DFT results

ErSi2 (P6/mmm); r²SCAN; DOS at the Fermi level 0.60 per eV per atom